[HSE06-D3//r2SCAN+rVV10] OH adsorbed on Si0.5Ge0.5(100), with OH on each dimer's Si and H on its Ge, on alternate sides of the row, molecular adsorption, coverage 0.82 nm⁻² (remark: not checked against measurements; one random arrangement of the alloy; a bond of the surface opens): adsorption energy, negative when adsorption is favourable = -3.02 eV
[rev-vdW-DF2//r2SCAN+rVV10] CO₂ on Si(110) whose top Si atoms each carry one H, molecular adsorption, coverage 0.80 nm⁻² (remark: not checked against measurements): adsorption energy, negative when adsorption is favourable = -0.13 eV
[ωB97M-V//r2SCAN+rVV10] SiMe3(OH) adsorbed on β-Si3N4(0001) with 6.0 NH2 and 6.0 NH per nm², molecular adsorption, coverage 0.67 nm⁻² (remark: not checked against measurements): adsorption energy, negative when adsorption is favourable = -0.65 eV
[RPBE-D3//r2SCAN+rVV10] SiMe3(NMe2) adsorbed on amorphous SiO2 with 4.1 OH per nm², molecular adsorption, coverage 0.69 nm⁻² (remark: the same calculation in r2SCAN+rVV10 missed its lab check; one small patch, and a learned potential made the glass; the surface is metastable, as it has a lower form): adsorption energy, negative when adsorption is favourable = -1.11 eV
[RPBE-D3//r2SCAN+rVV10] InMe3 adsorbed on fluorinated anatase TiO2(101), with 5.2 terminal F and 5.2 bridging F per nm², molecular adsorption, coverage 0.86 nm⁻² (remark: not checked against measurements; its spin isn't that in which it was relaxed; the gap nearly closes, so it's sensitive to the cell and method; at best metastable, as a reacted form is lower in r2SCAN+rVV10): adsorption energy, negative when adsorption is favourable = -0.57 eV
[rev-vdW-DF2//r2SCAN+rVV10] Hf(NMe2)4 adsorbed on bare monoclinic ZrO2(-111), molecular adsorption, coverage 0.75 nm⁻² (remark: not checked against measurements): adsorption energy, negative when adsorption is favourable = -3.08 eV
[rev-vdW-DF2] SiH2(NMe2)2 adsorbed on Ru(0001), with a full layer of H in fcc hollows, molecular adsorption, coverage 0.99 nm⁻² (remark: not checked against measurements): adsorption energy, negative when adsorption is favourable = -0.55 eV
[HSE06-D3//r2SCAN+rVV10] SiH4 adsorbed on fluorinated MgO(111), with 13.1 bridging F per nm², molecular adsorption, coverage 1.09 nm⁻² (remark: not checked against measurements): adsorption energy, negative when adsorption is favourable = -0.27 eV
[vdW-DF2] [AlMe2(OiPr)]2 adsorbed on bare Cu(111), coverage 0.67 per nm², intact (remark: the same calculation in r2SCAN+rVV10 missed its lab check): adsorption energy, negative when adsorption is favourable = -0.72 eV
[vdW-DF2] BCl3 adsorbed on bare TiN(100), coverage 0.86 per nm², intact (remark: the same calculation in r2SCAN+rVV10 missed its lab check): adsorption energy, negative when adsorption is favourable = -1.74 eV
[RPBE-D3//r2SCAN+rVV10] amorphous Al₂O₃ bearing 7.2 OH per nm², with adsorbed CH₂, molecular adsorption, coverage 0.90 nm⁻² (remark: not checked against measurements; one small patch, and a learned potential made the glass; the surface is metastable, as it has a lower form; at best metastable, as a reacted form is lower in r2SCAN+rVV10; a bond of the surface opens): adsorption energy, negative when adsorption is favourable = -2.48 eV
[rev-vdW-DF2] EtOH/Mo(110) (clean surface), molecular adsorption, coverage 0.89 nm⁻² (remark: the same calculation in r2SCAN+rVV10 missed its lab check): adsorption energy, negative when adsorption is favourable = -0.93 eV
[rev-vdW-DF2//r2SCAN+rVV10] CO on pristine rutile-type SnO₂(110), molecular adsorption, coverage 0.78 nm⁻² (remark: electrons probably enter the slab's conduction band, so it's sensitive to the cell and method; a lower structure may have been missed; depends on the slab's thickness; a bond of the surface opens): adsorption energy, negative when adsorption is favourable = -1.20 eV
[RPBE//rev-vdW-DF2] CH₂CHCHCH₂* on Rh(211) (remark: the same calculation in rev-vdW-DF2 missed its lab check): surface binding energy of the adsorbate, Eb (negative if bound) = -1.74 eV, E_form using CH₄ gas and H₂ gas as references = 3.33 eV
[rev-vdW-DF2//r2SCAN+rVV10] N2H4 adsorbed on fluorinated monoclinic HfO2(-111), with 18.3 F per nm², coverage 0.76 per nm², intact (remark: not checked against measurements; the surface is metastable, as it has a lower form; a bond of the surface opens): adsorption energy, negative when adsorption is favourable = -1.48 eV
[rev-vdW-DF2] cyclo[CH₂CH₂CH₂CHCH] adsorbate on tetragonal MoSi₂(112) with Si termination (remark: this method missed its lab check): surface binding energy of the adsorbate, Eb (negative if bound) = -1.38 eV, E_form using CH₄ gas and H₂ gas as references = 3.43 eV
[r2SCAN+rVV10] Br2 adsorbed on bare Ge(100), with buckled dimers (p(2×2)), coverage 0.78 per nm², intact (remark: this method missed its lab check; the gap nearly closes, so it's sensitive to the cell and method; at best metastable, as a reacted form is lower in r2SCAN+rVV10): adsorption energy, negative when adsorption is favourable = -1.00 eV
[RPBE//rev-vdW-DF2] CH3CHCH2 adsorbed on Ir(211) (remark: the same calculation in rev-vdW-DF2 missed its lab check): surface binding energy of the adsorbate, Eb (negative if bound) = -1.10 eV, E_form using CH₄ gas and H₂ gas as references = 1.94 eV
[ωB97M-V//r2SCAN+rVV10] SiH₄ on the unpassivated (111) face of bixbyite-phase Y₂O₃, molecular adsorption, coverage 0.52 nm⁻² (remark: not checked against measurements): adsorption energy, negative when adsorption is favourable = -0.81 eV
[ωB97M-V//r2SCAN+rVV10] SiH2(NHtBu)2 adsorbed on hydroxylated hexagonal La2O3(0001), with 10.0 OH per nm², coverage 0.83 per nm², intact (remark: not checked against measurements; one of several forms of this termination; the surface is metastable, as it has a lower form; a bond of the surface opens): adsorption energy, negative when adsorption is favourable = -1.24 eV
[r2SCAN+rVV10] acetylacetone (enol) adsorbed on AlN(0001), with NH2 on three in four of the top Al atoms and NH3 on the rest, molecular adsorption, coverage 1.00 nm⁻² (remark: not checked against measurements; the slab has an unscreened polarization field): adsorption energy, negative when adsorption is favourable = -0.62 eV
[RPBE-D3//r2SCAN+rVV10] tricarbonyl(1,3-cyclohexadiene)ruthenium adsorbed on 4H-SiC(0001), with one OH on each top Si atom, molecular adsorption, coverage 1.02 nm⁻² (remark: not checked against measurements; an idealized termination): adsorption energy, negative when adsorption is favourable = -0.56 eV
[r2SCAN+rVV10//rev-vdW-DF2] Al(N(CH₃)₂)Br₂ fragment on the aluminum-terminated Al₃Ta(110) surface (remark: the same calculation in rev-vdW-DF2 missed its lab check): surface binding energy of the adsorbate, Eb (negative if bound) = -2.98 eV, reaction energy of formation from solid aluminum and the gases HBr, CH₄, NH₃ and H₂ = -3.36 eV
[r2SCAN+rVV10//rev-vdW-DF2] atomic Cl adsorbed on Al-terminated θ-CuAl2(001) precovered with 5.5 Cl per nm², 1.46 nm² surface supercell (remark: the same calculation in rev-vdW-DF2 missed its lab check on clean surfaces): surface binding energy of the adsorbate, Eb (negative if bound) = -3.42 eV, E_ads − E_ads(clean surface), positive if weaker = 0.49 eV
[RPBE-D3//r2SCAN+rVV10] O/monolayer WS₂ (freestanding), coverage of 0.72 nm⁻² (remark: not checked against measurements): adsorption energy, negative when adsorption is favourable = -3.23 eV, adsorption energy using one-half the total energy of free O₂ as the zero = -0.33 eV
[rev-vdW-DF2] 1,3-dimethylimidazol-2-ylidene adsorbed on bare W(110), coverage 0.88 per nm², intact (remark: the same calculation in r2SCAN+rVV10 missed its lab check): adsorption energy, negative when adsorption is favourable = -3.67 eV
[r2SCAN+rVV10] CpH adsorbed on bare CoSi2(111), ending in a Si-Co-Si trilayer, molecular adsorption, coverage 0.91 nm⁻² (remark: not checked against measurements): adsorption energy, negative when adsorption is favourable = -1.55 eV
[rev-vdW-DF2] ZrCp(NMe2)3 adsorbed on bare cubic TaN(100), distorted, coverage 0.65 per nm², intact (remark: the same calculation in r2SCAN+rVV10 missed its lab check; the thin slab distorts; the surface is metastable, as it has a lower form): adsorption energy, negative when adsorption is favourable = -3.20 eV
[RPBE//rev-vdW-DF2] CH3CH2CH2CH3 adsorbed on Al-terminated γ-TiAl(110) (remark: the same calculation in rev-vdW-DF2 missed its lab check): surface binding energy of the adsorbate, Eb (negative if bound) = 0.14 eV, E_form using CH₄ gas and H₂ gas as references = 2.52 eV
[r2SCAN+rVV10] HCl adsorbed on bare Au(111), coverage 0.86 per nm², intact (remark: this method missed its lab check; the real surface's reconstruction is left out): adsorption energy, negative when adsorption is favourable = -0.26 eV
[ωB97M-V//r2SCAN+rVV10] SiMe3(OMe) adsorbed on bare α-MoO3(010), molecular adsorption, coverage 0.77 nm⁻² (remark: not checked against measurements; at best metastable, as a reacted form is lower in r2SCAN+rVV10): adsorption energy, negative when adsorption is favourable = -0.37 eV
[HSE06-D3//r2SCAN+rVV10] H₂O on an isolated monolayer of MoSe₂, molecular adsorption, coverage 0.66 nm⁻² (remark: not checked against measurements): adsorption energy, negative when adsorption is favourable = -0.17 eV